AuCu3-type Pb₃La, (111) slab, 5.7 Å slab by WC (remark: doubtful) => density of electronic states g(E) within roughly 0.2 eV on either side of the Fermi level 0.783 states/eV per atom
bcc elemental mercury by WC => density of electronic states g(E) within roughly 0.2 eV on either side of the Fermi level 0.240 states/eV per atom, mean Fermi speed 12.31 10⁵ m/s
rhombohedral CoPtOSe (space group R3m), (112̄0) slab, 9.2 Å slab by PBEsol => density of electronic states g(E) within roughly 0.2 eV on either side of the Fermi level 0.803 states/eV per atom
rhombohedral WSiC₂ (space group R3m) by r²SCAN => density of electronic states g(E) within roughly 0.2 eV on either side of the Fermi level 0.389 states/eV per atom, mean Fermi speed 3.419 10⁵ m/s